Compound, Symmetry, Theory, Result
Pb₁₅Mn₂Se₃, R3̄m, r2SCAN+rVV10, enthalpy of formation -0.2 eV per atom
VCrCoO₇, P1, r2SCAN+U, maximum local moment m_max 2.94 μ_B; saturation magnetisation μ_0M_s 0.00 T; FM stabilisation energy against the most favourable competing order -8 meV per magnetic atom
BiTi₃, Pm3̄n, DFT (r2SCAN), ρ 7.81 g cm⁻³; cohesive energy 4.27 eV per atom; total DOS at the Fermi energy 0.52 per eV per atom
Cr₂MnO₆, P3̄1m, r2SCAN+U, enthalpy of formation -1.9 eV per atom